At the r2SCAN+rVV10 level, methoxo(methyl)bis(methylcyclopentadienyl)hafnium adsorbed on a full inhibitor layer of butanethiol (bound by BuSH → C4H9S* + ½ H2; 6.1 per nm²), less one molecule per cell, on clean tungsten (110) surface (1.48 nm² cell) (remark: the reference layer relaxed to a lower form) shows a smallest adsorbate–inhibitor H–H separation of 2.13 Å, a precursor Hf height above the top non-hydrogen atom of the undisturbed layer of 3.0 Å and a net Bader charge of the adsorbed molecule of 0.00 e.